{"compound": "GaMnMg2N4", "space_group": "Pmn21", "method": "DFT (PBEsol)", "remark": "without LO-TO splitting", "highest zone-center phonon [cm-1]": 768}
{"compound": "GaCuMn", "space_group": "P63/mmc", "method": "SevenNet-0 (machine-learned potential)", "remark": "without LO-TO splitting", "highest zone-center phonon [cm-1]": 200}
{"compound": "AuMgBa", "space_group": "P4/nmm", "method": "DFT (PBEsol)", "remark": "without LO-TO splitting", "highest zone-center phonon [cm-1]": 248}
{"compound": "GaIn4P5", "space_group": "I-4", "method": "DFT (PBEsol)", "remark": "without LO-TO splitting", "highest zone-center phonon [cm-1]": 351}
{"compound": "ScLa2Te2S2", "space_group": "I4/mmm", "method": "DFT (PBEsol)", "remark": "without LO-TO splitting", "highest zone-center phonon [cm-1]": 483}
{"compound": "Hf4C2AsTe", "space_group": "P-6m2", "method": "DFT (PBEsol)", "remark": "without LO-TO splitting", "highest zone-center phonon [cm-1]": 550}
{"compound": "In2Pd7Ba3", "space_group": "C2/m", "method": "PET-MAD-S 1.6 (machine-learned potential)", "remark": "without LO-TO splitting", "highest zone-center phonon [cm-1]": 195}
{"compound": "MnAg3F7", "space_group": "Cm", "method": "PET-OMat-S (machine-learned potential)", "remark": "without LO-TO splitting", "highest zone-center phonon [cm-1]": 558}
{"compound": "ZnNiPdSr", "space_group": "R3m", "method": "MACE-MPA-0 (machine-learned potential)", "remark": "without LO-TO splitting", "highest zone-center phonon [cm-1]": 199}
{"compound": "GaIn4P4As", "space_group": "Imm2", "method": "MACE-MPA-0 (machine-learned potential)", "remark": "without LO-TO splitting", "highest zone-center phonon [cm-1]": 328}
{"compound": "In2AgCa3", "space_group": "P4/mmm", "method": "PET-OMAD-S (machine-learned potential)", "remark": "without LO-TO splitting", "highest zone-center phonon [cm-1]": 177}
{"compound": "Na5BrI4", "space_group": "I4/mmm", "method": "DFT (PBEsol)", "remark": "without LO-TO splitting", "highest zone-center phonon [cm-1]": 181}
{"compound": "Ca2Au3Al4Si2", "space_group": "Cmmm", "method": "MACE-MPA-0 (machine-learned potential)", "remark": "without LO-TO splitting", "highest zone-center phonon [cm-1]": 354}
{"compound": "Bi4Ti", "space_group": "P4/mcc", "method": "PET-OMat-S (machine-learned potential)", "remark": "doubtful: it relaxed to a cell whose proportions differ from the given one's by over 8%; without LO-TO splitting", "highest zone-center phonon [cm-1]": 213}
{"compound": "In2Sc2S", "space_group": "R-3m", "method": "PET-MAD-S 1.6 (machine-learned potential)", "remark": "without LO-TO splitting", "highest zone-center phonon [cm-1]": 350}
{"compound": "BiIn2O5", "space_group": "C2/c", "method": "MACE-MPA-0 (machine-learned potential)", "remark": "without LO-TO splitting", "highest zone-center phonon [cm-1]": 553}
{"compound": "Au3Pd2La2", "space_group": "C2/m", "method": "DFT (PBEsol)", "remark": "without LO-TO splitting", "highest zone-center phonon [cm-1]": 162}
{"compound": "CoV8", "space_group": "I4/mmm", "method": "MACE-MPA-0 (machine-learned potential)", "remark": "without LO-TO splitting", "highest zone-center phonon [cm-1]": 249}
{"compound": "Sr2CaBN3", "space_group": "P4/mmm", "method": "PET-OMat-S (machine-learned potential)", "remark": "without LO-TO splitting", "highest zone-center phonon [cm-1]": 1665}
{"compound": "In3Au4Sb3", "space_group": "P3m1", "method": "DFT (PBEsol)", "remark": "without LO-TO splitting", "highest zone-center phonon [cm-1]": 138}
{"compound": "AgPdSc2", "space_group": "Fm-3m", "method": "PET-OMAD-S (machine-learned potential)", "remark": "without LO-TO splitting", "highest zone-center phonon [cm-1]": 234}
{"compound": "FeTi4", "space_group": "I4/m", "method": "DFT (PBEsol)", "remark": "without LO-TO splitting", "highest zone-center phonon [cm-1]": 283}
{"compound": "Zn2AuY3", "space_group": "P4/mmm", "method": "PET-OMat-S (machine-learned potential)", "remark": "without LO-TO splitting", "highest zone-center phonon [cm-1]": 148}
{"compound": "FeAl6Si2", "space_group": "P-62m", "method": "MACE-MPA-0 (machine-learned potential)", "remark": "without LO-TO splitting", "highest zone-center phonon [cm-1]": 331}
{"compound": "Ga2PtMgSr", "space_group": "Imm2", "method": "MACE-MPA-0 (machine-learned potential)", "remark": "without LO-TO splitting", "highest zone-center phonon [cm-1]": 226}
{"compound": "AuPd2Pt", "space_group": "C2/m", "method": "PET-OMat-S (machine-learned potential)", "remark": "without LO-TO splitting", "highest zone-center phonon [cm-1]": 191}
{"compound": "Cu2LiKBr4", "space_group": "I222", "method": "PET-MAD-S 1.6 (machine-learned potential)", "remark": "without LO-TO splitting", "highest zone-center phonon [cm-1]": 308}
{"compound": "AgPd2Mg7", "space_group": "P3m1", "method": "DFT (PBEsol)", "remark": "without LO-TO splitting", "highest zone-center phonon [cm-1]": 326}
{"compound": "CuIrZr", "space_group": "Cmcm", "method": "DFT (PBEsol)", "remark": "without LO-TO splitting", "highest zone-center phonon [cm-1]": 238}
{"compound": "Bi2GaHf6", "space_group": "P-62m", "method": "SevenNet-l3i5 (machine-learned potential)", "remark": "doubtful: it relaxed to a cell whose proportions differ from the given one's by over 8%; without LO-TO splitting", "highest zone-center phonon [cm-1]": 242}
{"compound": "Zr2Pd4ZnAl", "space_group": "P-3m1", "method": "DFT (PBEsol)", "remark": "without LO-TO splitting", "highest zone-center phonon [cm-1]": 320}
{"compound": "Bi2SrBaLi2", "space_group": "P-3m1", "method": "DFT (PBEsol)", "remark": "without LO-TO splitting", "highest zone-center phonon [cm-1]": 336}